Computed values

Br⁻ formation from gaseous CdBr₂ by electron-induced ion-pair dissociation, leaving CdBr⁺ by B2GP-PLYP-D3(BJ)//ωB97X-D3(BJ) (remark: not checked against measurements) → thermochemical threshold energy at 0 K 8.58 eV
the gas-phase dissociative ionization e⁻ + FeF2(CO) → FeF(CO)⁺ + F + 2 e⁻ by PBE0-D3(BJ)//ωB97X-D3(BJ) (remark: not checked against measurements) → thermochemical threshold energy at 0 K 12.72 eV
ionizing electron–AlCl(OH) collision producing AlCl + OH⁺ + 2e in the gas phase by PBE0-D3(BJ)//ωB97X-D3(BJ) (remark: not checked against measurements) → thermochemical threshold energy at 0 K 16.35 eV
the gas-phase dissociative ionization e⁻ + Si(SiCl3)Cl2 → Si(SiCl3)Cl⁺ + Cl + 2 e⁻ by r²SCAN-D4//ωB97X-D3(BJ) (remark: not checked against measurements) → thermochemical threshold energy at 0 K 12.00 eV
F⁻ formation from gaseous SiFClBrI by electron-induced ion-pair dissociation, leaving SiClBrI⁺ by ωB97M-V//ωB97X-D3(BJ) (remark: not checked against measurements) → thermochemical threshold energy at 0 K 10.55 eV
the gas-phase dissociative electron attachment e⁻ + PMe2Ph → PMePh⁻ + CH3 by PBE0-D3(BJ)//ωB97X-D3(BJ) (remark: not checked against measurements) → thermochemical threshold energy at 0 K 1.66 eV
the gas-phase dissociative ionization e⁻ + Si(iBu)F2 → Si(iBu)F⁺ + F + 2 e⁻ by r²SCAN-D4//ωB97X-D3(BJ) (remark: not checked against measurements) → thermochemical threshold energy at 0 K 13.31 eV
gas-phase dissociative electron attachment e⁻ + TaPhF4 → TaF4 + Ph⁻ by r²SCAN-D4//ωB97X-D3(BJ) (remark: not checked against measurements) → thermochemical threshold energy at 0 K 2.52 eV
electron-attachment-induced fragmentation of vapor-phase BiCl₃ into BiCl₂⁻ and neutral Cl by CCSD(T)//ωB97X-D3(BJ) (remark: not checked against measurements) → thermochemical threshold energy at 0 K 0.63 eV
gas-phase ion-pair formation e⁻ + HiPr-amd → (CH3)2CHNHC(CH3)NC(CH3)2⁺ + H⁻ + e⁻, parent molecule: N,N'-diisopropylacetamidine by B2GP-PLYP-D3(BJ)//ωB97X-D3(BJ) (remark: not checked against measurements) → thermochemical threshold energy at 0 K 7.86 eV
ionizing electron–AlH(NH₂)₂ collision producing AlH(NH₂) + NH₂⁺ + 2e in the gas phase by ωB97M-V//ωB97X-D3(BJ) (remark: not checked against measurements) → thermochemical threshold energy at 0 K 15.79 eV
gas-phase dissociative ionization e⁻ + PhNMe2 → C8H10N⁺ (SMILES [CH2]N(C)c1ccccc1) + H + 2 e⁻, parent molecule: N,N-dimethylaniline by ωB97M-V//ωB97X-D3(BJ) → thermochemical threshold energy at 0 K 9.39 eV
gas-phase dissociative electron attachment e⁻ + n-C3F7I → C2F5 + CF2I⁻, parent molecule: heptafluoro-1-iodopropane by PBE0-D3(BJ)//ωB97X-D3(BJ) (remark: not checked against measurements) → thermochemical threshold energy at 0 K 1.16 eV
dissociative electron ionisation of an isolated MoCl₂(CO)₂ molecule into MoCl(CO)₂⁺, atomic chlorine and 2 outgoing electrons by PBE0-D3(BJ)//ωB97X-D3(BJ) (remark: not checked against measurements; a ground state's spin is unsure) → thermochemical threshold energy at 0 K 11.93 eV
gas-phase dissociative electron attachment e⁻ + InH2(hmds) → InH2⁻ + hmds, hmds: bis(trimethylsilyl)amido by PBE0-D3(BJ)//ωB97X-D3(BJ) (remark: not checked against measurements) → thermochemical threshold energy at 0 K 2.04 eV
gas-phase DEA pathway from AlCl(NH₃) to Cl plus an Al(NH₃)⁻ ion consisting of weakly bound subunits by ωB97M-V//ωB97X-D3(BJ) (remark: not checked against measurements) → thermochemical threshold energy at 0 K 5.23 eV